Computed values

1. near-interfacial Si DB (three back bonds to C) with added F in a stack of SiO2 on (11-20)-face 4H-SiC, d = 0.8 Å into 4H-SiC from interface 1: HSE06 (remark: one site in one model; the site was built around H, so may be tight; a lower structure may be missing; not checked against measurements) binding energy (positive if bound) relative to interstitial F 5.7 Å into the 4H-SiC (Fermi level at the VBM of 4H-SiC) 5.34 eV, binding energy (positive if bound) relative to interstitial F 5.7 Å into the 4H-SiC (Fermi level at mid-gap of 4H-SiC) 6.67 eV, binding energy (positive if bound) relative to interstitial F 5.7 Å into the 4H-SiC (Fermi level at the CBM of 4H-SiC) 4.80 eV
2. otherwise H-terminated Si(001)-(2×1), reaction BH3(g) → BH2* + H* (dissociative adsorption) at the two atoms of one dimer (bare Ge and bare Ge), surface cell area 2.36 nm²: r2SCAN+rVV10 (remark: this method missed its lab check on barriers) activation barrier (from the adsorbed state) 0.06 eV, transition-state energy (relative to the separated reactants) -1.60 eV, reverse barrier 0.21 eV